At the DFT (r2SCAN) level, trigonal Pa2C2S (P-3m1, #164) shows a density of 9.58 g/cm³, an energy above competing phases of 10 meV/atom and a cohesive energy of 7.23 eV/atom.

According to r²SCAN+rVV10, trigonal IrYLaI (P-3m1, #164) has a net moment of 0.0 μB/atom.

At the r²SCAN with independent particles and HSE06's gap level, orthorhombic TiCuKS3 (Pnma, #62) shows a limiting solar efficiency of a film 50 nm thick of 12.6 %.

At the r²SCAN+rVV10 level, orthorhombic PdLi2H4 (Cmce, #64) shows a calculated band gap of 1.1 eV.